Computed values

Formula, System, Theory, Remark, "Removal energy (at the easiest site found, with any ligands taken from the surface) [eV]"
"Si(100)-(2×1), with one Cl on each dimer atom, after replacing 5.1 Cl per nm² by F", "removal of one surface atom as SiF2(g), 1.18 nm² cell", RPBE//r2SCAN+rVV10, not checked against measurements; an upper bound, 3.75